Calculated properties

L12 PdCu3 (space group Pm-3m), Au substituting for Cu, 3.7% Au by HSEsol -> near-Fermi-level density of states (DOS, window half-width ≈ 0.4 eV) 0.238 states/eV per atom
Zr₃Ti₄NiSi₈ (space group Pm), neutral point defect Niᵢ, supercell of 32 atoms by GGA-PBEsol (remark: doubtful: the average over energy may be far from the value at the Fermi level itself, and can even change the other way) -> near-Fermi-level density of states (DOS, window half-width ≈ 0.4 eV) 0.444 states/eV per atom
La₂Pt₃PdSn₂ (space group P3m1), neutral point defect v_Pd, supercell of 32 atoms by HSE -> near-Fermi-level density of states (DOS, window half-width ≈ 0.4 eV) 0.499 states/eV per atom
NbMo(110) surface (space group Pm3̄m), thickness t = 11.3 Å by GGA-PBEsol -> work function 4.54 eV